DFT results

In the lab, HoBe13 (Fm-3c) shows a density of 3.51 g/cm³ (X-ray density). We ran DFT-r2SCAN on HoBe13 [Fm-3c] and found that its shear modulus is 133 GPa, its Young's modulus is 288 GPa, its Poisson ratio is 0.08, its density is 3.57 g/cm³, its hydrostatic bulk modulus is 115 GPa and its universal anisotropy index is 0.03.
When Zn2V3O8 [P63mc] is calculated with r2SCAN+U, the shear modulus is 57.9 GPa, the Young's modulus is 155 GPa, the Poisson ratio is 0.34, the density is 4.99 g/cm³, the hydrostatic bulk modulus is 160 GPa and the universal anisotropy index is 1.2.
We ran DFT-r2SCAN on iron cobalt phosphide (FeCoP₂) [Pmn2₁] and found that its shear modulus is 145 GPa, its Young's modulus is 356 GPa, its Poisson ratio is 0.23, its density is 6.58 g/cm³, its hydrostatic bulk modulus is 216 GPa and its universal anisotropy index is 0.08.
We ran DFT-r2SCAN on PdAu₆Ga intermetallic [I4/mmm] and found that its shear modulus is 26.2 GPa, its Young's modulus is 74.2 GPa, its Poisson ratio is 0.42, its density is 16.7 g/cm³, its hydrostatic bulk modulus is 148 GPa and its universal anisotropy index is 1.4.